DFT results

Formula  Symmetry  Case  Functional  Remark  Result
HfFeB₄  Cmmm  -  LDA  -  electronic DOS in a window of about ±0.4 eV centered on the Fermi energy 0.345 states/eV per atom
tungsten diphosphide  C2/m  substitutional tin impurity at the tungsten site (SnW), site fraction 1/12  HSE06  -  electronic DOS in a window of about ±0.4 eV centered on the Fermi energy 0.261 states/eV per atom
Ti8Ta2C5  P-1  neutral Ta vacancy, 30-atom cell  PBEsol  -  electronic DOS in a window of about ±0.4 eV centered on the Fermi energy 0.610 states/eV per atom
BaPtAuBiSb  P21/m  (010) surface, 7.2 Å film  r2SCAN+D3(BJ)+SOC  doubtful  electronic DOS in a window of about ±0.2 eV centered on the Fermi energy 0.577 states/eV per atom
KV5S8  C2/m  -  PBEsol+DMFT  -  maximum long-time d-shell magnetic moment in the paramagnetic phase 0.622 μB; largest instantaneous d-shell moment m_inst 1.912 μB
MgV₄O₁₀  Amm2  substitutional tungsten impurity at the vanadium site (W_V) (9-fold site), site fraction 1/12  LDA  -  electronic DOS in a window of about ±0.4 eV centered on the Fermi energy 0.254 states/eV per atom; spin polarization P close to the Fermi level 62.57 %; total magnetic moment per cell 6.972 μB; largest atomic spin magnetic moment 0.911 μB
CaPtGe  P6̄2m  -  r²SCAN  -  a-axis lattice constant 7.082 Å; c 4.032 Å; mass per unit volume 8.756 g/cm^3; average nearest-neighbor distance ⟨dNN⟩ 2.765 Å; minimum interatomic distance 2.683 Å
Na₂CdSiSeS₃  Cm  -  AM05  -  atomic volume 21.6 Å³ per atom
In₆Ga₂TeSe₇  -  two-dimensional structure  HISS  -  calculated maximum gap around the Fermi energy 2.598 eV; calculated energy of the lowest unoccupied state relative to the highest occupied state 2.598 eV
TaCo₂  Fd3̄m  -  PBEsol+DMFT  -  maximum long-time d-shell magnetic moment in the paramagnetic phase 0.229 μB; largest instantaneous d-shell moment m_inst 1.477 μB
SrZrPI  R3m  (11-20) surface, 6.0 Å film  HSE12s  -  calculated band gap Eg 0.00 eV
Co₆Ga₄Sn₃Ge  C2  -  PBEsol  doubtful: it relaxed to a cell whose proportions differ from the given one's by over 8%  atomic volume 14.2 Å³ per atom
Ir₂AuSi₂  I4/mmm  substitutional antimony impurity at the silicon site (SbSi), site fraction 1/18  r2SCAN+SOC  -  electronic DOS in a window of about ±0.4 eV centered on the Fermi energy 0.193 states/eV per atom
Ni₃Ge  I4/mmm  -  HISS  -  calculated band gap Eg 0.00 eV
PtPd₃Te₂Se₆  P1  -  r2SCAN+D3(BJ)  -  calculated band gap Eg 0.00 eV
Bi₄Sb₂Se₉  P1̄  -  HSE12  doubtful: it includes the strain energy of another functional's geometry  formation energy referenced to the R3̄m phases of Bi₂Se₃ and Sb₂Se₃ -6.101 meV/atom
PtZn7  Fm-3m  Au substituting for Pt, 1 in 4  r²SCAN  doubtful  substitution energy 1.20 eV
Sr₂P(112̄0) slab  R3̄m  6.7 Å slab  HISS  -  electronic DOS in a window of about ±0.2 eV centered on the Fermi energy 0.529 states/eV per atom
SrCa₃Zn₈  P3m1  -  vdW-DF3-opt1  -  electronic DOS in a window of about ±0.4 eV centered on the Fermi energy 0.486 states/eV per atom
Ca₂Ir₂InSn₃(010) slab  Cm  4.3 Å slab  LDA  -  WF 3.59 eV
Zn₂SnSiP₄  C2  -  r²SCAN  -  atomic volume 20.7 Å³ per atom
Sr₂Pt₄Zn₃Al  P4̄m2  neutral zinc-on-platinum antisite defect (ZnPt) (site 1 of 3), 40-site supercell  WC  -  electronic DOS in a window of about ±0.4 eV centered on the Fermi energy 0.385 states/eV per atom
Hf4MoPd  P4/mmm  (110) surface, 7.0 Å film  HSE06  doubtful: it includes the strain energy of another functional's geometry  specific surface energy 1.81 J m-2
Sc₃Cu₇Zn₂  C2/m  -  HSE06  -  electronic DOS in a window of about ±0.4 eV centered on the Fermi energy 0.494 states/eV per atom